Computed values

## GaN (space group P63mc), Bi on N's site at the I2 stacking fault on (0001), charge 0
r2SCAN results
remark: not checked against measurements
E_seg at the site nearest the fault plane, negative for binding: -0.129 eV
change in fault energy per 1% of sites, estimated for a dilute random solid solution: -2.1 mJ/m²

## molybdenum–cadmium neutral-atom pair in isolation, classical trajectories on the repulsive branch of the lowest potential curve found, at the stated c.m. energy
scalar-relativistic r²SCAN results
remark: not checked against measurements
MTCS at 100 eV: 5.13 Å²
MTCS at 300 eV: 3.20 Å²
MTCS at 1000 eV: 1.83 Å²
MTCS at 3000 eV: 0.995 Å²

## clean (0001) surface of ruthenium, intact adsorbed TaCl5, surface coverage 0.99 nm⁻²
r²SCAN on r²SCAN+rVV10 geometries results
Φ (with adsorbate): 5.42 eV

## gaseous CF2I2, name: difluorodiiodomethane
B2GP-PLYP-D3(BJ)//ωB97X-D3(BJ) results
VIE: 9.56 eV

## gaseous InF2Br, name: bromodifluoroindium
binary-encounter-Bethe (BEB) theory on Hartree-Fock orbitals with an ωB97M-V threshold results
remark: not checked against measurements
total ionization cross section at an incident electron energy of 100 eV: 8.74 Å²
total ionization cross section at an incident electron energy of 200 eV: 7.55 Å²
total ionization cross section at an incident electron energy of 500 eV: 4.82 Å²
total ionization cross section at an incident electron energy of 1000 eV: 3.04 Å²

## a free-standing (100) film of 4 cation layers cut from body-centred tetragonal (P42/mnm) AlN, indexed on a 5.3 × 5.3 × 3.1 Å cell, bare
r²SCAN+rVV10 results
remark: not checked against measurements; the k-mesh can miss a band edge
E_vac − E_CBM(bulk) averaged over both faces: 1.67 eV

## gas-phase dissociative electron attachment e⁻ + CoCl2(tmeda) → CoCl2⁻ + tmeda, tmeda: tetramethylethylenediamine
ωB97M-V//ωB97X-D3(BJ) results
remark: not checked against measurements
thermochemical threshold Eth(0 K): -0.26 eV

## Ga-doped wurtzite Al0.83Sc0.17N with Ga on 50% of cation sites, zero pressure, one Ga24Al16Sc8N48 SQS, single-domain state
LDA results
remark: the same calculation in r2SCAN+rVV10 missed its lab check
33 component of the piezoelectric strain tensor d: 7.5 pm/V
31 component of the piezoelectric strain tensor d: -3.2 pm/V
15 component of the piezoelectric strain tensor d: -3.7 pm/V
film piezoelectric modulus d33,f under substrate clamping, along c: 4.92 pm/V

## beta-Si3N4, (Mg(Si)–V(N)) defect complex, 3-fold Si-coordinated N site, mean distance 1.74 Å, total magnetic moment 1 μB for q = -2 and 0 μB for q = -3
HSE06 results
remark: the pair isn't bound at some charges
offset ΔQ of the potential energy curve minima for charge states -2 and -3: 1.39 amu^½ Å
ΔR_max between charge states -2 and -3: 0.11 Å

## gas-phase reaction SiBr4 + H2S → SiBr3(SH) + HBr
CCSD(T)//PBE0-D3(BJ) results
remark: not checked against measurements
ΔrH(298 K): 25.7 kJ/mol

## gas-phase reaction cyclo[C(CH2CH3)(SiI3)CHCHCHCH] → EtCp + SiI3
rev-vdW-DF2//PBE0-D3(BJ) results
remark: not checked against measurements
heat of reaction, ΔH, at 298 K: 233.8 kJ/mol

## one added water molecule (whole or as two hydroxyls) in amorphous In-Zn oxide (In:Zn = 1:3), at a site beside a void where it rests at charge 0 as two hydroxyls, with O bonded to Zn at 1.95 Å, Zn at 2.09 Å, Zn at 2.13 Å, and O bonded to Zn at 2.01 Å, In at 2.19 Å, Zn at 2.46 Å, Fermi level at the conduction band minimum, against water vapour
HISS results
remark: a learned potential made the glass; not checked against measurements, and a related check on crystals missed; without dispersion; one site in one model; includes a lasting rearrangement of the glass
formation energy of the defect in the 0 charge state: -0.77 eV

## bare tungsten(110), MoOF4 adsorbed, A = 1.13 nm², P = 10 Pa
transition-state theory on rev-vdW-DF2//r²SCAN+rVV10 results
remark: this method missed its lab check on desorption; the adsorbed molecule has a nearly broken bond
log10(equilibrium coverage) of the molecularly adsorbed species at 250 °C, as a fraction of sites and with reactions neglected: 0.0

## clean TiSi2(001) with the C54 structure, reaction MoCl5 → MoCl3* + Cl* + Cl* (in which further bonds part too), A = 1.57 nm², P = 10 Pa
transition-state theory on optB88-vdW//r²SCAN+rVV10 results
remark: r2SCAN+rVV10 missed its lab check on sticking probabilities; other bonds change too; the slab has a lower form
log10 of the site-normalised net rate (s⁻¹) at 150 °C, parallel reactions not considered: 4.2
log10 of the site-normalised net rate (s⁻¹) at 250 °C, parallel reactions not considered: 4.1
log10 of the site-normalised net rate (s⁻¹) at 350 °C, parallel reactions not considered: 4.0
log10 of the site-normalised net rate (s⁻¹) at 450 °C, parallel reactions not considered: 3.9

## zinc blende InP, P(i) center, charge +2, spin 1/2, about C3v symmetry, nucleus: In with 4 P at 2.53 to 2.75 Å, 5.04 Å from the atom with the most spin, mean of 3 alike
r²SCAN on HSE06 geometries results
remark: this charge is never the stable one; the isotropic part lacks core polarization; in a test radical the isotropic part was over 25% off the all-electron value
A_iso(¹¹⁵In): 7.09 MHz
anisotropic ¹¹⁵In hyperfine interaction constant b (A∥ = a + 2b): 2.23 MHz

## amorphous InGaZnO4, Ga atom (bonded to 5 O; 3.35 Å from the defect) at interstitial H (charge +1; as a hydroxyl; nearest metals In at 2.5 Å, In at 2.7 Å, Ga at 2.7 Å, Ga at 2.9 Å and In at 3.1 Å)
HSE06 on r²SCAN geometries results
remark: such values missed their lab check; a learned potential made the glass
⁷¹Ga quadrupole coupling C_Q (eQV_zz/h): 21.2 MHz